Computed values

[DFT-PBEsol] TmBi₂O₄Cl in P4/mmm, No. 123, neutral Cl vacancy, supercell of 32 atoms: average outward relaxation of the first-neighbor shell around the defect = 0.001 angstrom, maximum displacement of a host atom from its unrelaxed position = 0.032 angstrom
[DFT (r2SCAN)] Au₄Ag₅InSn₂ in P3m1, No. 156, neutral Ag-on-In antisite defect, supercell of 48 atoms: average outward relaxation of the first-neighbor shell around the defect = -0.012 angstrom, maximum displacement of a host atom from its unrelaxed position = 0.026 angstrom
[DFT (r2SCAN)] Sc₃SeS₂ in Immm, No. 71, neutral Se vacancy, supercell of 30 atoms: average outward relaxation of the first-neighbor shell around the defect = -0.097 angstrom, maximum displacement of a host atom from its unrelaxed position = 0.173 angstrom
[r2SCAN+D3(BJ)] In4Ga2Te3Se3 in P3m1, neutral Ga-on-Se antisite (site 2 of 3), 36-atom cell: average outward relaxation of the first-neighbor shell around the defect = 0.089 angstrom, maximum displacement of a host atom from its unrelaxed position = 0.160 angstrom
[DFT (r2SCAN)] RbLiWO₄ in I4̄, No. 82, neutral Li vacancy, supercell of 28 atoms: average outward relaxation of the first-neighbor shell around the defect = 0.268 angstrom, maximum displacement of a host atom from its unrelaxed position = 0.365 angstrom
[r2SCAN+rVV10] Mo3SnS6Se2 in P3m1, neutral Mo vacancy (site 3 of 3), 36-atom cell: average outward relaxation of the first-neighbor shell around the defect = 0.094 angstrom, maximum displacement of a host atom from its unrelaxed position = 0.255 angstrom
[DFT (r2SCAN)] Ta₃W₅C₃N₅ in Pm, No. 6, neutral N vacancy (site 4 of 5), supercell of 32 atoms: average outward relaxation of the first-neighbor shell around the defect = -0.170 angstrom, maximum displacement of a host atom from its unrelaxed position = 0.606 angstrom
[DFT (r2SCAN)] Sc₁₀Ga₃Bi₃ in P6̄2m, No. 189, neutral Bi vacancy, supercell of 32 atoms: average outward relaxation of the first-neighbor shell around the defect = -0.075 angstrom, maximum displacement of a host atom from its unrelaxed position = 0.135 angstrom
[r2SCAN+D3(BJ)] MgB2F8 in C2/m, neutral B vacancy, 33-atom cell: average outward relaxation of the first-neighbor shell around the defect = -0.114 angstrom, maximum displacement of a host atom from its unrelaxed position = 1.529 angstrom
[DFT (r2SCAN)] RhCo₆Ni₂Al₃ in Fmmm, No. 69, neutral Al-on-Co antisite defect (next to 4 Al, 4 Co and 4 Ni), supercell of 36 atoms: average outward relaxation of the first-neighbor shell around the defect = 0.016 angstrom, maximum displacement of a host atom from its unrelaxed position = 0.063 angstrom
[DFT (r2SCAN)] ScPdAuZn in F4̄3m, No. 216, neutral Pd-on-Zn antisite defect, supercell of 32 atoms: average outward relaxation of the first-neighbor shell around the defect = 0.084 angstrom, maximum displacement of a host atom from its unrelaxed position = 0.093 angstrom
[r2SCAN+D3(BJ)] O₂I in P2₁/c, No. 14, neutral O vacancy (site 4 of 4), supercell of 24 atoms: average outward relaxation of the first-neighbor shell around the defect = -0.170 angstrom, maximum displacement of a host atom from its unrelaxed position = 0.175 angstrom
[DFT (r2SCAN)] PtSbAs in P2₁3, No. 198, neutral Pt-on-As antisite defect, supercell of 48 atoms: average outward relaxation of the first-neighbor shell around the defect = 0.044 angstrom, maximum displacement of a host atom from its unrelaxed position = 0.142 angstrom
[DFT (r2SCAN)] LiGeBiTe₃ in P3m1, No. 156, neutral Li vacancy, supercell of 24 atoms: average outward relaxation of the first-neighbor shell around the defect = 0.011 angstrom, maximum displacement of a host atom from its unrelaxed position = 0.226 angstrom
[DFT (r2SCAN)] HfAuZn4 in P6/mmm, neutral Au vacancy, 36-atom cell: average outward relaxation of the first-neighbor shell around the defect = -0.024 angstrom, maximum displacement of a host atom from its unrelaxed position = 0.068 angstrom
[DFT (r2SCAN)] Hf₂MoGa₅ in I4/mmm, No. 139, neutral Ga vacancy (next to 8 Ga and 4 Hf), supercell of 32 atoms: average outward relaxation of the first-neighbor shell around the defect = -0.011 angstrom, maximum displacement of a host atom from its unrelaxed position = 0.056 angstrom